| Compound | System | Functional | Remark | ⁷¹Ga NMR quadrupolar coupling parameter C_Q [MHz] | Asymmetry ηQ of the quadrupole coupling tensor |
|---|---|---|---|---|---|
| amorphous indium gallium zinc oxide with an atomic ratio of In:Ga:Zn = 1:3:2 | Ga atom (bonded to 4 O; 2.72 Å from the defect) at interstitial H (charge -1; as H on metal; nearest metals In at 1.8 Å, Ga at 2.7 Å, Ga at 2.7 Å, Zn at 2.8 Å and Zn at 2.9 Å) | DFT-r2SCAN | such values missed their lab check; a learned potential made the glass; usually not the lowest form at this charge | -18.5 | 0.48 |